r2SCAN meta-GGA run on Ge4Pt2Sr3 [C2/m] finished: Sr 4d partial density of states at the Fermi level per eV per Sr atom = 0.35, Pt 5d partial density of states at the Fermi level per eV per Pt atom = 0.26, Ge 4s partial density of states at the Fermi level per eV per Ge atom = 0.030, Ge 4p partial density of states at the Fermi level per eV per Ge atom = 0.39
r2SCAN meta-GGA run on NiZr6N3 [P21/m] finished: Ni 3d partial density of states at the Fermi level per eV per Ni atom = 0.62, Zr 4d partial density of states at the Fermi level per eV per Zr atom = 0.59, N 2p partial density of states at the Fermi level per eV per N atom = 0.067
r²SCAN+rVV10 run on AgBaCuSb2 [I-4m2] finished: Ba 5d partial density of states at the Fermi level per eV per Ba atom = 0.35, Cu 3d partial density of states at the Fermi level per eV per Cu atom = 0.077, Ag 4d partial density of states at the Fermi level per eV per Ag atom = 0.050, Sb 5s partial density of states at the Fermi level per eV per Sb atom = 0.058, Sb 5p partial density of states at the Fermi level per eV per Sb atom = 0.38
r²SCAN+rVV10 run on LaPSeY [R3m] finished: La 5d partial density of states at the Fermi level per eV per La atom = 0.62, La 4f partial density of states at the Fermi level per eV per La atom = 0.10, Y 4d partial density of states at the Fermi level per eV per Y atom = 0.51, P 3p partial density of states at the Fermi level per eV per P atom = 0.067, Se 4p partial density of states at the Fermi level per eV per Se atom = 0.070